We ran HSE06 on ZnNbVO6 (Cm) (+1% uniaxial strain along [100]) and found that its calculated band-gap energy is 4.00 eV. When CFN (#107) is calculated with DSH, the calculated band-gap energy is 11.11 eV.